Compound  Symmetry  Theory  Remark  Result
rhombohedral K3P2RbZn  #160  r²SCAN  -  atomic volume 35.3 Å^3/atom
monoclinic C10H10Br6IN2P  #12  PET-MAD-S 1.6+D3(BJ) (machine-learned potential)  without LO-TO splitting  highest optical phonon frequency at Γ 3204 cm-1